Ca/Ti co-substituted wurtzite AlN with cation-site fractions of 8.33% Ca and 8.33% Ti, film orientation (0001), biaxial strain -2%, one Al40Ca4Ti4N48 SQS, switching path: uniform, via layered hexagonal
functional: DFT-PBEsol
remark: the same calculation in r2SCAN+rVV10 missed its lab check; real films switch at far lower fields
intrinsic coercive field from the maximum slope of the switching path, forward: 37.9 MV/cm
theoretical intrinsic coercivity from the steepest slope of the polarization-reversal path, backward: 37.1 MV/cm

Br + Ga(C2H5)3 → HBr + Ga(C2H4)(C2H5)2 (abstraction, gas phase)
functional: ωB97M-V//ωB97X-D3(BJ)
Eckart κ(T) for the highest transition state at T = 100 °C: 1
Eckart κ(T) for the highest transition state at T = 200 °C: 1
Eckart κ(T) for the highest transition state at T = 300 °C: 1
Eckart κ(T) for the highest transition state at T = 400 °C: 1

fourth transition state in the aqueous cleavage of the Si-O bond of Si(NH2)(OH)2-OSiH3 (a cluster model of silicon oxynitride) by two HF, 3 further explicit waters, etchant at 1 mol/L, its parts already together, associative path; at this point: Si-O breaks
functional: B3LYP-D4/C-PCM
silicon–oxygen separation along the bond to the leaving group: 2.488 Å
abs(ν_imag): 82 cm⁻¹

Zn_3 cluster on the clean TaC(100) surface, most stable horizontal arrangement
functional: r²SCAN+rVV10
closest Zn···Zn contact within the cluster: 2.43 Å
shortest bond length to surface C: 2.07 Å
total Bader charge of the cluster: 0.31 e
net Hirshfeld spin moment of the cluster: 0.0 μB
cluster/support interaction energy with the isolated cluster kept at its adsorbed geometry (positive for attraction): 3.67 eV

AlFI2_ads → AlI2_ads + F_ads on aluminum-terminated Ni2Al3(10-11)
functional: optB88-vdW//rev-vdW-DF2
remark: this method puts whole depositions too far uphill
Δ_rE for separately adsorbed species: 0.20 eV

TiAl3 (I4/mmm), diffusion of interstitial Ar, in its equilibrium configuration Ar kicks out a host Al atom and occupies its site
functional: RPBE on rescaled r²SCAN geometries
remark: not checked against measurements; the lowest interstitial has a host atom off its site, which may take a high barrier to reach; in the undisturbed crystal it would dissolve less, bind to vacancies much more strongly and perhaps move faster; reaching this path from the most stable site may cost more
migration energy E_m within the (001) plane excluding ZPE: 1.30 eV
E_m in the (001) plane (incl. r2SCAN ZPE): 1.30 eV

the reaction HCOOH* → COOH* + H* on Mo(321) precovered with 7.2 Cl per nm², 1.11 nm² cell
functional: harmonic transition-state theory on optB88-vdW//rev-vdW-DF2
remark: the same calculation in rev-vdW-DF2 missed its lab check on clean surfaces' barriers; the barrier may be too high, as the path starts above the reactants' lowest state
log10 of the reverse rate constant in s⁻¹ at 300 °C, per site at unit coverages: 2.6

clean Ge(100)-p(2×2) surface with asymmetric dimers, C atom (bonded to 3 H and N; one of 8 alike) of intact adsorbed Zr(NMe2)4, adsorbed at an areal density of 0.78/nm²
functional: r²SCAN ΔSCF on r²SCAN+rVV10 geometries
remark: not checked against measurements
C 1s chemical shift relative to C bonded to 3 H and N in gaseous tetrakis(dimethylamido)zirconium, averaged over 8 such atoms: -0.37 eV
initial-state part of the C 1s shift (relative to C bonded to 3 H and N in gaseous Zr(NMe2)4, a mean over 8 such atoms): 1.36 eV
final-state contribution to the C 1s core-level binding-energy shift relative to C bonded to 3 H and N in gas-phase Zr(NMe2)4, averaged over 8 such atoms: -1.73 eV

polar orthorhombic HfO2 (Pca21), La_Hf–Mg_Hf pair, charge 0, spin 1/2, about C1 symmetry, nucleus: Hf with 7 O at 2.03 to 2.26 Å, 2.11 Å from the atom with the most spin
functional: DFT-HSE06
remark: the electron may be partly the host's own
spin density integrated over the atom's Voronoi cell: -0.015 electrons
s contribution to the site's PAW-sphere spin magnetisation: -0.001 electrons
spin-up minus spin-down p occupation in the atom's PAW sphere: -0.001 electrons
integrated d spin density inside the atomic PAW sphere: -0.016 electrons

the reaction NiCl* → Ni* + Cl* on Al-terminated NiAl(100)
functional: harmonic transition-state theory on optB88-vdW//rev-vdW-DF2
remark: the same calculation in rev-vdW-DF2 missed its lab check on barriers
200 °C forward rate constant, log10(k/s⁻¹): 9.3
300 °C forward rate constant, log10(k/s⁻¹): 9.9
400 °C forward rate constant, log10(k/s⁻¹): 10.3
log10 of the reverse rate constant in s⁻¹ at 300 °C, per site at unit coverages: 9.3

amorphous InZnO_x (In/Zn = 1/1), O atom (bonded to 1 In and 3 Zn; 3.32 Å from the defect) at interstitial H (charge +1; as a hydroxyl; nearest metals In at 2.4 Å, Zn at 2.4 Å, In at 2.7 Å, Zn at 2.7 Å and In at 2.7 Å)
functional: HSE06 on r²SCAN geometries
remark: such values missed their lab check; a learned potential made the glass
¹⁷O quadrupolar coupling constant C_Q: 2.28 MHz

gas-phase addition MoO2Br2 + SiCl(CH3)3 → MoO(Si(CH3)3(O))Br2Cl
functional: ωB97M-V//ωB97X-D3(BJ)
remark: not checked against measurements
H(TS) − H(separated reactants) at 298 K on the singlet (S = 0) surface: 87.8 kJ/mol

gas-phase proton-transfer reaction Ta(NH2)2I3 + NH3 → Ta(NH2)3I2 + HI
functional: ωB97M-V//ωB97X-D3(BJ)
remark: this method missed its lab check on transition metals' reaction enthalpies
ΔH_rxn at 298 K: 29.3 kJ/mol
molar Gibbs energy change on reaction at 100 °C and a pressure of 1 bar: 29.5 kJ/mol
molar Gibbs energy change on reaction at 200 °C and a pressure of 1 bar: 29.0 kJ/mol
molar Gibbs energy change on reaction at 300 °C and a pressure of 1 bar: 28.2 kJ/mol
molar Gibbs energy change on reaction at 400 °C and a pressure of 1 bar: 27.1 kJ/mol

gaseous InMe(OSiMe3), name: methyl(trimethylsiloxo)indium
functional: G0W0@ωB97X-D3(BJ)//ωB97X-D3(BJ)
remark: not checked against measurements
negative of the energy of occupied level 13 relative to vacuum, counted from the highest, degenerate levels grouped: 21.9 eV
negative of the energy of occupied level 14 relative to vacuum, counted from the highest, degenerate levels grouped: 22.5 eV
negative of the energy of occupied level 15 relative to vacuum, counted from the highest, degenerate levels grouped: 24.3 eV
negative of the energy of occupied level 16 relative to vacuum, counted from the highest, degenerate levels grouped: 24.5 eV
negative of the energy of occupied level 17 relative to vacuum, counted from the highest, degenerate levels grouped: 24.6 eV
negative of the energy of occupied level 18 relative to vacuum, counted from the highest, degenerate levels grouped: 28.4 eV

RhSi (Pnma), isolated [001] nanowire with a diameter of 0.84 nm, made, periodic Rh13Si13 cell of 26 atoms, current parallel to the wire, at 300 K
functional: RPBE on rescaled r²SCAN geometries
remark: not checked against measurements; partly reconstructed from the ideal cut
G_ball: 3.98 G₀
ballistic conductance normalised to cross-sectional area: 0.542 ×10¹⁵ S/m²
ballistic conductance per area normalized to the bulk value: 2.38
conductivity normalised by its bulk value at the same constant τ: 1.80

uncovered (111) face of rhodium, C atom (bonded to 3 H and N; one of 6 alike) of intact adsorbed Al(NMe2)3, adsorbed at an areal density of 1.01/nm²
functional: r²SCAN+rVV10
distance from C to its nearest bonded H neighbour: 1.09 Å
largest bonded C–H distance: 1.10 Å
length of the C–N bond: 1.47 Å
vertical distance above the highest heavy atom of the adsorbate-free surface: 2.9 Å